{"formula": "Ca2GaSe4", "sg": "P21/c", "xc": "r²SCAN+rVV10", "shear modulus G [GPa]": 15, "E [GPa]": 38}
{"formula": "CuNi2Si4", "sg": "R-3m", "xc": "DFT-r2SCAN", "calculated VBM–CBM gap [eV]": 0.00}
{"formula": "GeLiZr", "sg": "P4/nmm", "case": "(001) slab", "xc": "DFT-r2SCAN", "workfunction [eV]": 1.99}
{"formula": "Au5InSr", "sg": "I-4m2", "xc": "r²SCAN+rVV10", "magnetic moment per atom [μB/atom]": 0.00}